DFT results

Calculations on the (11-20) surface of CdZn4SeTe4 in R3m (6.4 Å film) with r²SCAN yield an electron affinity χ of 3.51 eV.
With r²SCAN, we obtain for the (11-20) facet of HKNaP in P3m1 (7.4 Å film) an electron affinity χ of 1.93 eV.